Simulation summary

| compound | space group | case | method | calculated bandgap [eV] |
|---|---|---|---|---|
| AuIrS2 | R-3m, #166 | +2% uniaxial deformation along [0001] | HSE06 | 2.0 |